DFT results

RPBE on r2SCAN geometries gives one impact of a neutral 5 eV O atom on bare Ru(0001) (incident along the normal, on a line that passes 0.77 Å from Ru at the top and 1.30 Å from Ru 2.0 Å below the top, slab at 0 K, at the moment of the greatest force on the projectile) (remark: not checked against measurements; one trajectory, not a mean) a potential energy (relative to the slab at rest and the projectile far away) of 2.85 eV.